Calculated properties

a-InGaZnO (In:Ga:Zn = 1:3:2), Ga atom (bonded to 4 O at 1.83 to 1.91 Å), quenched structure 6, no defects / LAK on r2SCAN geometries (remark: such values missed their lab check; a learned potential made the glass) / ⁷¹Ga NMR quadrupolar coupling parameter C_Q: 20.3 MHz
amorphous In-Ga-Zn oxide (In:Ga:Zn = 2:3:1), Ga atom (bonded to 5 O and 1 H; to 5 O without the defect; 2.10 Å from the defect) at an O vacancy with one H 3.9 Å away (charge -1; as H on metal; the missing O was bonded to 1 In, 2 Ga and 1 Zn; the metals nearest to the vacant site are Zn at 1.5 Å, Ga at 1.8 Å, Ga at 2.1 Å, Zn at 2.6 Å and In at 3.6 Å) / HSE06 on r2SCAN geometries (remark: such values missed their lab check; a learned potential made the glass; metals trap two of the electrons, and in HSE06 such forms are almost never as stable as charge +1) / ⁷¹Ga NMR quadrupolar coupling parameter C_Q: 21.6 MHz
Ga-Zn-O in the amorphous phase (Ga:Zn at. ratio 1:1), Ga atom (with a share of the trapped electrons; neighbours O at 1.86, 1.90 and 1.95 Å; nearest metal Zn at 2.40 Å; 4.0 Å from the defect) at interstitial H (charge -1; as a hydroxyl; nearest metals Zn at 2.4 Å, Ga at 2.4 Å, Zn at 2.4 Å, Zn at 2.6 Å and Ga at 3.2 Å) / LAK on r2SCAN geometries (remark: such values missed their lab check; a learned potential made the glass; metals trap two of the electrons; includes a lasting rearrangement of the glass) / ⁷¹Ga NMR quadrupolar coupling parameter C_Q: -25.1 MHz / asymmetry parameter of the nuclear quadrupole interaction: 0.61
amorphous form of Ga2O3, Ga atom (bonded to 5 O at 1.85 to 2.04 Å), quenched structure 6, no defects / r2SCAN with semicore states (remark: such values missed their lab check; a learned potential made the glass; the sign means little, as η is near 1) / ⁷¹Ga NMR quadrupolar coupling parameter C_Q: -33.6 MHz
Ga-Zn-O in the amorphous phase (Ga:Zn at. ratio 5:1), Ga atom (bonded to 5 O; 3.13 Å from the defect) at an O vacancy holding one H (charge +1; as H on metal; the missing O was bonded to 3 Ga; nearest metals Ga at 1.9 Å, Ga at 2.0 Å, Ga at 2.3 Å, Ga at 3.4 Å and Ga at 3.4 Å) / HSE06 on r2SCAN geometries (remark: such values missed their lab check; a learned potential made the glass; the sign means little, as η is near 1) / ⁷¹Ga NMR quadrupolar coupling parameter C_Q: 6.3 MHz
In-Ga-O in the amorphous phase (In:Ga at. ratio 1:5), Ga atom (bonded to 4 O; 3.38 Å from the defect) at an O vacancy (charge +2; the missing O was bonded to 1 In and 2 Ga; nearest metals Ga at 2.4 Å, Ga at 2.6 Å, In at 2.6 Å, In at 3.0 Å and Ga at 3.1 Å) / HSE06 on r2SCAN geometries (remark: such values missed their lab check; a learned potential made the glass; includes a lasting rearrangement of the glass) / ⁷¹Ga NMR quadrupolar coupling parameter C_Q: -14.5 MHz
In-Ga-O in the amorphous phase (In:Ga at. ratio 1:1), Ga atom (neighbours O at 1.84, 1.88 and 1.90 Å; H at 1.54 Å; nearest metal In at 3.02 Å; 1.54 Å from the defect) at an O vacancy with one H 3.7 Å away (charge -1; as H on metal; the missing O was bonded to 1 In and 2 Ga; the metals nearest to the vacant site are In at 1.5 Å, In at 2.0 Å, In at 2.4 Å, In at 3.3 Å and Ga at 3.3 Å) / r2SCAN (remark: such values missed their lab check; a learned potential made the glass; it may ionize in a larger cell; metals trap two of the electrons, and in HSE06 such forms are almost never as stable as charge +1) / ⁷¹Ga NMR quadrupolar coupling parameter C_Q: -31.8 MHz / asymmetry parameter of the nuclear quadrupole interaction: 0.09
a-InGaZnO (In:Ga:Zn = 2:1:2), Ga atom (bonded to 5 O at 1.86 to 2.07 Å), quenched structure 5, no defects / LAK on r2SCAN geometries (remark: such values missed their lab check; a learned potential made the glass) / ⁷¹Ga NMR quadrupolar coupling parameter C_Q: -9.8 MHz
Ga-Zn-O in the amorphous phase (Ga:Zn at. ratio 2:1), Ga atom (bonded to 4 O; 2.71 Å from the defect) at interstitial H (charge -1; as a hydroxyl; nearest metals Ga at 2.5 Å, Zn at 2.5 Å, Ga at 2.5 Å, Ga at 2.7 Å and Ga at 2.8 Å) / HSE06 on r2SCAN geometries (remark: such values missed their lab check; a learned potential made the glass; metals trap two of the electrons) / ⁷¹Ga NMR quadrupolar coupling parameter C_Q: -14.5 MHz
a-InGaZnO (In:Ga:Zn = 2:1:3), Ga atom (bonded to 4 O; 3.48 Å from the defect) at an O vacancy holding one H (charge +1; as H on metal; the missing O was bonded to 2 In and 2 Zn; nearest metals Zn at 2.0 Å, In at 2.1 Å, In at 2.4 Å, Zn at 2.5 Å and Zn at 3.5 Å) / r2SCAN (remark: such values missed their lab check; a learned potential made the glass) / ⁷¹Ga NMR quadrupolar coupling parameter C_Q: 14.4 MHz / asymmetry parameter of the nuclear quadrupole interaction: 0.45
a-InGaZnO (In:Ga:Zn = 3:1:1), Ga atom (bonded to 4 O at 1.82 to 1.89 Å) (the higher in coupling of 2 such), quenched structure 8, no defects / r2SCAN with semicore states (remark: such values missed their lab check; a learned potential made the glass) / ⁷¹Ga NMR quadrupolar coupling parameter C_Q: 15.9 MHz
InGaZnO4 in a low-density amorphous state at 5.24 g/cm³, Ga atom (bonded to 4 O; 3.10 Å from the defect) at an O vacancy with one H 2.5 Å away (charge -1; as H on metal; the missing O was bonded to 1 In and 2 Zn; the metals nearest to the vacant site are Zn at 1.2 Å, In at 1.9 Å, Zn at 2.8 Å, Ga at 3.1 Å and Ga at 3.4 Å) / LAK on r2SCAN geometries (remark: such values missed their lab check; a learned potential made the glass; metals trap two of the electrons, and in HSE06 such forms are almost never as stable as charge +1; the sign means little, as η is near 1) / ⁷¹Ga NMR quadrupolar coupling parameter C_Q: 13.9 MHz
In-Ga-O in the amorphous phase (In:Ga at. ratio 2:1), Ga atom (with a share of the trapped electrons; neighbours O at 1.86, 1.88 and 1.89 Å; nearest metal In at 2.86 Å; 1.56 Å from the defect) at an O vacancy (charge 0; the missing O was bonded to 2 In and 1 Ga; nearest metals Ga at 1.6 Å, In at 1.9 Å, In at 2.6 Å, Ga at 3.1 Å and In at 3.6 Å) / r2SCAN (remark: such values missed their lab check; a learned potential made the glass) / ⁷¹Ga NMR quadrupolar coupling parameter C_Q: -9.1 MHz / asymmetry parameter of the nuclear quadrupole interaction: 0.21
a-InGaZnO (In:Ga:Zn = 5:1:6), Ga atom (bonded to 4 O; 2.67 Å from the defect) at interstitial H (charge +1; as a hydroxyl; nearest metals Zn at 2.4 Å, Zn at 2.4 Å, In at 2.6 Å, Ga at 2.7 Å and In at 2.9 Å) / HSE06 on r2SCAN geometries (remark: such values missed their lab check; a learned potential made the glass) / ⁷¹Ga NMR quadrupolar coupling parameter C_Q: 8.0 MHz
a-InGaZnO (In:Ga:Zn = 1:4:1), Ga atom (bonded to 6 O; 3.30 Å from the defect) at interstitial H (charge -1; as H on metal; nearest metals Ga at 1.6 Å, Ga at 1.6 Å, Ga at 2.5 Å, Ga at 3.1 Å and Ga at 3.3 Å) / r2SCAN (remark: such values missed their lab check; a learned potential made the glass; usually not the lowest form at this charge; includes a lasting rearrangement of the glass) / ⁷¹Ga NMR quadrupolar coupling parameter C_Q: -12.3 MHz / asymmetry parameter of the nuclear quadrupole interaction: 0.86
a-InGaZnO (In:Ga:Zn = 1:2:1), Ga atom (bonded to 4 O at 1.81 to 1.91 Å), quenched structure 6, no defects / LAK on r2SCAN geometries (remark: such values missed their lab check; a learned potential made the glass) / ⁷¹Ga NMR quadrupolar coupling parameter C_Q: 18.4 MHz